{"formula": "interstitial boron in the subsurface region of stepped Mo(321)", "case": "1.8 B nm⁻², minimum-energy subsurface site no deeper than 2.15 Å", "xc": "rev-vdW-DF2", "wavenumber ν̃ of the lowest of three localised boron vibrations in a static lattice [cm-1]": 578, "intermediate frequency among the three frozen-host vibrational modes of the boron atom [cm-1]": 582, "highest of the three vibrational frequencies of B (host atoms fixed) [cm-1]": 797}